DFT results

compound; symmetry; case; functional; remark; surface energy [J/m2]
ordered PbSe0.5Te0.5; P2/m, No. 10; (110)-oriented surface, 11.5 Å film; GGA-PBEsol; -; 0.4
Al1 Ca2 Sr1; P4mm, No. 99; (110)-oriented surface, 8.2 Å film; rMS-RPBEl; doubtful: it includes the strain energy of another functional's geometry; 0.5
Cu4 Pt1; I4/mmm, No. 139; (101)-oriented surface, 10.8 Å film; HSE12s; doubtful: it includes the strain energy of another functional's geometry; 1.5
Cu4 Mn1 Pd4; I4/mmm, No. 139; (110)-oriented surface, 11.1 Å film; DFT-LDA; doubtful: it includes the strain energy of another functional's geometry; 1.9
Ca2 Ir1 Mg3; P6_3/mmc, No. 194; (10-10)-oriented surface, 15.3 Å film; GGA-PBEsol; -; 0.7
wolframite-type magnesium molybdate; -; (110)-oriented surface, 10.9 Å film; r²SCAN; -; 0.8
Co3 Ti4; P6_3/m, No. 176; (0001)-oriented surface, 4.2 Å film; GGA-PBEsol; -; 2.2
Cd2 Pr1; P6/mmm, No. 191; (10-10)-oriented surface, 8.8 Å film; GGA-PBEsol; -; 1.2
Co1 Fe5; P-3m1, No. 164; (11-20)-oriented surface, 4.0 Å film; MEAM (force field); -; 2.3
Ca5 Ga1 Zn4; P4/mmm, No. 123; (101)-oriented surface, 10.6 Å film; r2SCAN+SOC; doubtful: it includes the strain energy of another functional's geometry; 0.9
I1 Mg1 Sb1 Se2; C2/m, No. 12; (100)-oriented surface, 19.8 Å film; vdW-DF3-opt1; doubtful: it includes the strain energy of another functional's geometry; 0.3
Cd1 O3 Zn2; I-4m2, No. 119; (100)-oriented surface, 6.6 Å film; GGA-PBEsol; -; 0.9
SrPt2In2; C2/m; (110) surface, 12.1 Å film; r2SCAN+SOC; -; 1.0
FeCo3Pd3; Imm2; (010) surface, 5.3 Å film; HSE; doubtful: it includes the strain energy of another functional's geometry; 1.7
Al1 N2 Ti1; R-3m, No. 166; (11-20)-oriented surface, 5.8 Å film; MEAM (force field); -; 2.6
ordered In0.8Ga0.2P0.8As0.2; Imm2, No. 44; (010)-oriented surface, 8.2 Å film; HISS; doubtful: it includes the strain energy of another functional's geometry; 0.7